Calculated properties

amorphous SiO₂ surface with an OH density of 4.1 nm⁻², iodoethane adsorbed, 1.45 nm² cell
functional: r2SCAN+rVV10
remark: not checked against measurements; one patch of a glass that a learned potential made; the slab has a lower form
molecular ΔE_ads (negative for binding): -0.75 eV